{"formula": "uncovered (101̄0) face of ZnO in the wurtzite structure", "case": "reaction SiH3* → SiH2* + H* (further dissociation; following SiH3(NiPr2) → SiH3* + NiPr2*; the grafted Si is bonded to one O of the surface), 1.34 nm² surface cell", "xc": "HSE06-D3(BJ)//r2SCAN+rVV10", "remark": "not checked against measurements", "energy of reaction [eV]": -0.53, "reaction energy to the product at the most stable site found [eV]": -0.79}
{"formula": "Ga dangling bond (backed by two As and one O) with added SH near the interface of Al2O3 on Ga-terminated GaAs(001)", "case": "0.7 Å deep in GaAs, from interface 1 at its cation-terminated top (001) face bordering Al₂O₃", "xc": "HISS", "remark": "one site in one model; the site was built around H, so may be tight; a lower structure may be missing; the passivant also bonds to other atoms; not checked against measurements", "E_b (positive if bound) relative to an isolated SH radical at fixed charge 0 [eV]": 2.95, "energy released on binding a free SH radical, E_F at the VBM of GaAs [eV]": 1.55, "SH binding energy vs. the free radical, positive when bound, E_F at GaAs mid-gap [eV]": 2.36, "E_b (positive = bound) vs. free SH radical, E_F = E_CBM of GaAs [eV]": 2.59}
{"formula": "amorphous In-Ga-Zn-O (In:Ga:Zn = 4:2:3)", "case": "O atom (neighbours Zn at 1.92 Å (which has 3 O), Ga at 2.10 Å (5 O), In at 2.10 Å (5 O), In at 2.58 Å (6 O); 3.3 Å from the defect) at an O vacancy (charge 0; the missing O was bonded to 1 In, 1 Ga and 1 Zn; nearest metals Ga at 1.5 Å, In at 1.7 Å, Zn at 2.3 Å, In at 3.2 Å and Zn at 3.4 Å), broadened by 1 eV, energy scale aligned to the experimental peak of ZnO", "xc": "r2SCAN with a full core hole", "remark": "such values missed their lab check; a learned potential made the glass", "O K-edge XANES onset energy at σ = 0.25 Mb [eV]": 531.58, "absorption-weighted mean photon energy ⟨E⟩ at the O K edge from 528 to 548 eV [eV]": 538.18, "O K-edge XAS peak position (1st of 3 peaks) [eV]": 533.1, "O K-edge NEXAFS peak energy (2nd peak out of 3) [eV]": 536.4, "O K-edge XAS peak energy E_peak (3rd of 3) [eV]": 540.2}
{"formula": "amorphous InGaZnO4 with 6.9 OH per nm²", "case": "band of the antisymmetric deformation of CH3 bonded to Al (4 modes per cell) at the reacting site before the step O-H* + O-AlMe2* → (O)2AlMe* + CH4 (earlier: AlMe3 monomer binds at O-H and loses Me as CH4), 1.2 nm² cell", "xc": "PBEsol", "remark": "not checked against measurements; one small patch, and a learned potential made the glass; rough, from few k-points", "total in-plane IR intensity per cell (both components added) [km/mol]": 9.2}
{"formula": "GaAs", "case": "Ga-vacancy pair (Ga(As)–V(As)), charge +2, spin 1/2, about Cs symmetry, nucleus: As with 4 Ga at 2.43 to 2.46 Å, 4.02 Å from the atom with the most spin, mean of 2 alike", "xc": "r2SCAN on HSE06 geometries", "remark": "probably depends on the cell's size; rough, as it's sensitive to the k-mesh", "arsenic-75 quadrupolar coupling constant C_Q [MHz]": -11.6}
{"formula": "scission of surface-bound CHC(O)O into surface-bound CO₂ and CH on Pt(111)", "xc": "optB88-vdW//rev-vdW-DF2", "remark": "the same calculation in rev-vdW-DF2 missed its lab check", "activation energy from the adsorbed reactant [eV]": 0.73}
{"formula": "hydroxylated bixbyite In₂O₃(111), OH_br density = 3.4 nm⁻² (br = bridging)", "case": "reaction O-In(acac)2* + H2O → O-In(OH)(acac)* + Hacac (co-reactant's ligand exchange; following O-H* + In(acac)3 → O-In(acac)2* + Hacac; the grafted In is bonded to one O and one OH of the surface), 1.78 nm² surface cell", "xc": "HSE06-D3(BJ)//r2SCAN+rVV10", "remark": "not checked against measurements", "adsorption energy before reaction, E(adsorbed) − E(separated) [eV]": -1.20, "E_rxn (separated products vs. separated reactants) [eV]": 1.28, "reaction energy ΔE, separated reactants → separated products, at the most favorable site found [eV]": 1.04, "energy of the adsorbed products relative to the separated reactants, before desorption [eV]": -0.17, "desorption energy of the volatile product [eV]": 1.45}
{"formula": "2H-MoS2", "sg": "P63/mmc", "case": "interstitial Au", "xc": "DD-RSH-CAM", "remark": "a lower state may be missing; spin-orbit coupling matters here, and is left out; less sure for a partly filled d or f shell; a charge may not be stable; this method missed its lab check", "E_CBM - E(+/0) [eV]": 0.20, "E_CBM - E(0/-) [eV]": 0.15}
{"formula": "3C-SiC", "case": "Ni-on-Si substitution, net charge +2 e", "xc": "r2SCAN + T-matrix", "remark": "not checked against measurements; the defect's scattering is probably a little low; a charged defect's resonance can depend on the cell's size", "f_res,min from the phonon scattering phase shifts, sharp or broad resonance [THz]": 6.4}
{"formula": "gas-phase dissociative electron attachment e⁻ + MgCl(NEtMe) → Mg(NEtMe) + Cl⁻", "xc": "PBE0-D3(BJ)//ωB97X-D3(BJ)", "remark": "not checked against measurements", "thermochemical threshold at 0 K [eV]": 1.23}
{"formula": "a CuInP2S6-type monolayer of CuGaP2S6", "case": "in a form that is antipolar, with alternate rows of cells reversed, on the polar form's lattice", "xc": "LDA", "remark": "not checked against measurements", "E − E_polar [meV per 10-atom cell]": -41.1}
{"formula": "gaseous Y(SH)2", "case": "name: bis(sulfanyl)yttrium", "xc": "G0W0@ωB97X-D3(BJ)//ωB97X-D3(BJ)", "remark": "not checked against measurements", "binding energy of occupied level 1, counted from the highest, with levels of like energy grouped [eV]": 6.5, "binding energy of occupied level 2, counted from the highest, with levels of like energy grouped [eV]": 9.6, "binding energy of occupied level 3, counted from the highest, with levels of like energy grouped [eV]": 9.8, "binding energy of occupied level 4, counted from the highest, with levels of like energy grouped [eV]": 9.9, "binding energy of occupied level 5, counted from the highest, with levels of like energy grouped [eV]": 10.7, "binding energy of occupied level 6, counted from the highest, with levels of like energy grouped [eV]": 13.6}